{"formula": "wurtzite GaN", "sg": "P63mc", "case": "Ca on Ga's site next to In on Ga's site, charge +1, spin 1, about Cs symmetry, nucleus: Ga with 4 N at 1.92 to 1.96 Å, 1.96 Å from the atom with the most spin, mean of 2 alike", "xc": "DD-PBE0 on HSE06 geometries", "nuclear quadrupole coupling constant (NQCC) of gallium-69 [MHz]": 20.1, "site spin magnetisation (Voronoi-cell integration) [electrons]": -0.007}
{"formula": "β-gallium oxide", "sg": "#12", "case": "W atom occupying a Ga lattice site, charge 0, spin 3/2, on the Ga site with 6 O at a mean 2.00 Å, about Cs symmetry, nucleus: Ga with 6 O at 1.92 to 2.08 Å, 3.1 Å from the atom with the most spin, mean of 2 alike", "xc": "PBEsol on HSE06 geometries", "nuclear quadrupole coupling constant (NQCC) of gallium-69 [MHz]": -6.74, "site spin magnetisation (Voronoi-cell integration) [electrons]": 0.018}